First-principles data

crystal  space group  case  theory  remark  result
diamond-cubic Ge  Fd-3m  Sb on Ge's site next to interstitial F, at the measured lattice, charge 0, atom: Sb with 1 F at 2.31 Å and 4 Ge at 2.62 to 2.63 Å, part of the defect  r2SCAN ΔSCF  such values missed their lab check, which had only other elements; one k-point can split like atoms by about 0.3 eV  ΔE$_B$(Sb 3d) relative to Sb_Ge (q = +1) -0.28 eV; initial-state term of ΔE$_B$(Sb 3d) (reference: Sb on the Ge site, defect charge +1) -0.31 eV; core-hole screening contribution to the Sb 3d binding-energy shift with respect to substitutional Sb_Ge with charge +1 0.03 eV
elementary step H$_2$O* → OH* + H* on Cl-covered Mo(321) with 7.2 preadsorbed Cl atoms per nm²  -  1.11 nm² of surface per periodic cell  harmonic transition-state theory on RPBE//rev-vdW-DF2  -  log10(k$_f$/s⁻¹) at 200 °C 10.2; log10(k$_f$/s⁻¹) at 300 °C 10.6; log10(k$_f$/s⁻¹) at 400 °C 10.9; lg(k$_{rev}$/s⁻¹) at 300 °C, site-normalised, unit coverages 0.7
Ni(CH3N(CH3)CH2CHN(CH3)CH3)Cl2 adsorbed on Ni/Si-terminated NiSi(010) (axes b < a < c)  -  -  optB88-vdW//rev-vdW-DF2  the same calculation in rev-vdW-DF2 missed its lab check; some starts fell apart, so it may be short-lived  ΔE$_{form}$, energy zero set by solid Ni and CH$_4$, NH$_3$, HCl and H$_2$ gases 2.25 eV
SiH$_3$CH$_3$(ads) → CH$_3$(ads) + SiH$_3$(ads) on Mo$_3$Si(110) (Si termination, I precoverage 5.9 nm⁻²)  -  1.35 nm² of surface per periodic cell  RPBE//rev-vdW-DF2  an adsorbed state may be short-lived; the layer rearranges into a higher form than its reference, and a lower one may exist  activation barrier for the back reaction starting from separately adsorbed products 0.24 eV
a-InGaO (In:Ga = 1:2)  -  O atom (of a hydroxyl; neighbours Ga at 1.97 Å (which has 4 O), In at 2.21 Å (6 O), In at 2.42 Å (6 O); H at 0.995 Å; 1.0 Å from the defect) at interstitial H (charge +1; as a hydroxyl; nearest metals Ga at 2.3 Å, In at 2.6 Å, In at 2.6 Å, Ga at 2.7 Å and Ga at 2.7 Å)  HSE06 on r2SCAN geometries  such values missed their lab check; a learned potential made the glass  NQCC C_Q for ¹⁷O -3.70 MHz; electric-field-gradient (EFG) asymmetry η 0.61
reaction Si$_2$H$_6$* → 2 SiH$_3$* on Si-terminated TaSi$_2$(10-12) precovered with 7.9 CH$_3$O per nm²  -  1.53 nm² of surface per periodic cell  harmonic transition-state theory on r2SCAN+rVV10//rev-vdW-DF2  the same calculation in rev-vdW-DF2 missed its lab check on clean surfaces' barriers; the layer has a lower arrangement that the search missed; the surface itself rearranges; counts from the reactant's rearranged layer; the top may be too high, as its layer is in a higher form than the reactant's; the search may have missed a lower arrangement of the layer; may include a further rebuilding of the surface; any barrier to entering the layer is left out  log10 of the reactive sticking coefficient at 300 °C, neglecting site blocking by the layer -17.0
amorphous multicomponent oxide with In, Ga and Zn cations in a mole ratio of 1:2:1  -  O atom (bonded to 2 In, 1 Ga and 1 Zn; 2.87 Å from the defect) at interstitial H (charge -1; as H on metal; nearest metals Ga at 1.6 Å, Zn at 2.1 Å, In at 2.8 Å, Zn at 3.0 Å and Zn at 3.2 Å)  r2SCAN  not checked against measurements; a learned potential made the glass; usually not the lowest form at this charge; without the cell's charged background, about 0.2 eV higher per unit of positive charge; with the core hole its sign may differ  ΔE$_B$(O 1s, initial state) with respect to the pristine-film O average -0.30 eV; change in the atom's initial-state O 1s binding energy on introducing the defect -0.06 eV
TiN(111) with the next N layer sites fully taken by O and one third of the O capped with H  -  band of the O-H stretch of hydrogen-bonded OH bonded to three Ti (the lower in wavenumber of 2 such; one mode per cell) at the reacting site after the step O-H* + MoO2Cl2 → O-MoO2Cl* + HCl, cell covering 0.9 square nanometres  rev-vdW-DF2  such values missed their lab check in r2SCAN+rVV10; an idealized termination; the product may have lower forms  ω$_{harm}$ 3294 cm^-1